{"compound": "bare Cu(111) slab", "system": "reaction C6H9* + H2 → BuCCH + H* at a full inhibitor layer of 1-hexyne (bound by BuCCH → C6H9* + ½ H2; 6.1 per nm²), 1.48 nm² cell", "method": "rev-vdW-DF2//r2SCAN+rVV10", "remark": "r2SCAN+rVV10 missed its lab check on layers' densities and losses", "reaction energy (from the separated reactants to the adsorbed products) [eV]": -0.24, "reaction energy (from the separated reactants to the separated products) [eV]": 1.22, "reaction energy (from the separated reactants to the separated products, with the surface annealed) [eV]": 0.98, "desorption energy of the gaseous product [eV]": 1.46}
{"compound": "TiN(100) (clean surface)", "system": "bis(acetylacetonato)dioxomolybdenum adsorbed on a full inhibitor layer of aniline (bound by aniline → C6H6N* + ½ H2; 4.5 per nm²), 1.78 nm² cell, gas at 10 Pa", "method": "transition-state theory on r2SCAN+rVV10", "remark": "not checked against measurements; its electronic state is in doubt; with estimated vibrations", "log10 of the equilibrium fractional coverage by the intact molecule, ignoring reactions (250 °C)": -9.0}
{"compound": "methylated amorphous SiO2 (a model of SiOCH), with 2.8 Si-CH3 and 1.4 OH per nm², carrying the product of O-H* + Ru(dmpd)2 → O-Ru(dmpd)* + Hdmpd", "system": "H2 adsorbed, 1.45 nm² cell", "method": "transition-state theory on HSE06-D3(BJ)//r2SCAN+rVV10", "remark": "not checked against measurements; one patch of a glass that a learned potential made; the precursor's own reaction is doubtful; the slab may have a lower form", "Arrhenius activation energy of molecular desorption (250 °C) [eV]": 0.44, "log10 of the rate constant of molecular desorption in s⁻¹ (150 °C)": 10.1, "log10 of the rate constant of molecular desorption in s⁻¹ (250 °C)": 11.1, "log10 of the rate constant of molecular desorption in s⁻¹ (350 °C)": 11.8, "log10 of the rate constant of molecular desorption in s⁻¹ (450 °C)": 12.3}
{"compound": "a-HfO2 with an OH site density of 6.7 sites/nm²", "system": "ZrCl4 adsorbed on a full inhibitor layer of aniline (bound by aniline + OH* → C6H6N* + H2O; 4.2 per nm²), less one molecule per cell,, 1.19 nm² cell", "method": "transition-state theory on r2SCAN+rVV10", "remark": "not checked against measurements; one patch of a glass that a learned potential made; with estimated vibrations", "Arrhenius activation energy of molecular desorption (250 °C) [eV]": 1.67, "log10 of the prefactor of molecular desorption in s⁻¹ (250 °C)": 18.1, "log10 of the rate constant of molecular desorption in s⁻¹ (150 °C)": -1.8, "log10 of the rate constant of molecular desorption in s⁻¹ (250 °C)": 2.0, "log10 of the rate constant of molecular desorption in s⁻¹ (350 °C)": 4.6}
{"compound": "bare W(110)", "system": "HfCl4 adsorbed on a full inhibitor layer of butanethiol (bound by BuSH → C4H9S* + ½ H2; 6.1 per nm²), 1.48 nm² cell", "method": "r2SCAN+rVV10", "remark": "not checked against measurements", "molecular adsorption energy (negative if bound) [eV]": -0.31}
{"compound": "bare Ru(0001) slab", "system": "reaction Ru(EtCp)2 → C14H17Ru* + H* (by C-H scission; Ru(EtCp)2 = bis(ethylcyclopentadienyl)ruthenium) at a full inhibitor layer of (dimethylamino)dimethyl(octyl)silane (bound by SiMe2(nOct)(NMe2) → SiC12H28N* + ½ H2; 1.9 per nm²), 1.57 nm² cell, gas at 10 Pa", "method": "transition-state theory on optB88-vdW//r2SCAN+rVV10", "remark": "not checked against measurements; assumes that the H is carried off; with estimated vibrations", "log10 of the net rate per site in s⁻¹, ignoring competing reactions (150 °C)": -1.3, "log10 of the net rate per site in s⁻¹, ignoring competing reactions (250 °C)": 0.3, "log10 of the net rate per site in s⁻¹, ignoring competing reactions (350 °C)": 0.0}
{"compound": "dimerized Si(100)-(2×1) slab bearing one OH per dimer along one side of the row and one H per dimer along the other", "system": "tetrakis(ethylmethylamido)hafnium adsorbed, 1.18 nm² cell", "method": "transition-state theory on ωB97M-V//r2SCAN+rVV10", "remark": "not checked against measurements; crowded by its periodic images", "Arrhenius activation energy of molecular desorption (250 °C) [eV]": 1.26, "log10 of the rate constant of molecular desorption in s⁻¹ (150 °C)": 7.1, "log10 of the rate constant of molecular desorption in s⁻¹ (250 °C)": 10.0, "log10 of the rate constant of molecular desorption in s⁻¹ (350 °C)": 11.9}
{"compound": "amorphous Al2O3 with 7.2 F per nm²", "system": "reaction Ru(tmm)(CO)3 → Ru(tmm)(CO)2* + CO (Ru(tmm)(CO)3 = tricarbonyl(trimethylenemethane)ruthenium) at a full inhibitor layer of (dimethylamino)trimethylsilane (bound by SiMe3(NMe2) → SiMe3(NMe2)*; 0.9 per nm²), 1.11 nm² cell, gas at 10 Pa", "method": "transition-state theory on ωB97M-V//r2SCAN+rVV10", "remark": "not checked against measurements; one patch of a glass that a learned potential made; the slab has a lower form; with estimated vibrations", "Arrhenius activation energy of the reaction from the adsorbed state (250 °C) [eV]": 1.64, "log10 of the rate constant of the reaction from the adsorbed state in s⁻¹ (250 °C)": -1.9, "log10 of the reverse rate constant in s⁻¹ (250 °C)": 12.1, "log10 of the reaction probability per collision (250 °C)": -11.5}
{"compound": "β-Si3N4(0001) slab with coverages of 6.0 nm⁻² for Si-H and 6.0 nm⁻² for NH", "system": "reaction Si-H* + Ru(tmm)(CO)3 → Si-Ru(CO)3(tmm·H)* (Ru(tmm)(CO)3 = tricarbonyl(trimethylenemethane)ruthenium), 1.50 nm² cell, gas at 10 Pa", "method": "transition-state theory on rev-vdW-DF2//r2SCAN+rVV10", "remark": "this method missed its lab check on sticking probabilities; from a constrained structure, not a true saddle; with estimated vibrations", "log10 of the rate constant of the reaction from the adsorbed state in s⁻¹ (250 °C)": -6.3}